Calculated properties

compound; case; functional; remark; result
oxygen vacancy in amorphous In–Ga–Zn–O (In:Ga:Zn = 3:1:1); independent structural model 7 with 168 atoms; DD-PBE0; "a learned potential made the glass; not checked against measurements; the highest saddle's energy is only estimated; corrected for the glass's own relaxation"; activation energy for long-range migration out of the deepest trap site, charge +2 1.15 eV
interstitial H in amorphous In-Zn oxide (In:Zn = 1:2); 156-atom sample no. 7; HISS; "a learned potential made the glass; the activation energy is too high, to judge by measurements; corrected for the glass's own relaxation"; activation energy for long-range migration out of the deepest trap site, charge +1 1.00 eV
interstitial H in amorphous In-Sn oxide (In:Sn = 9:1); 153-atom sample no. 3; DFT-r2SCAN; "a learned potential made the glass; the activation energy is too high, to judge by measurements on In-Ga-Zn oxides"; activation energy for long-range migration out of the deepest trap site, charge +1 1.33 eV
interstitial H in amorphous In-Si oxide (In:Si = 5:1); mean over samples; DFT-r2SCAN; "a learned potential made the glass; the activation energy is too high, to judge by measurements on In-Ga-Zn oxides"; activation energy for long-range migration out of the deepest trap site, charge +1 1.36 eV